DFT results

With PBEsol, we obtain for Si: the Si(001) surface with 4 O added, structure a6654f an E_rel (start = 0) of 0.81 eV.